DFT results

Rb₂NiAs₂ (Cmcm), (100) surface plane, 6.8 Å thick film; DFT (PBEsol); E_vac − E_VBM: 1.5 eV
AgZn₂Ga (P4/mmm); MACE-MPA-0 (machine-learned potential) (remark: without LO-TO splitting); highest-frequency Γ mode without LO–TO splitting: 182 cm^-1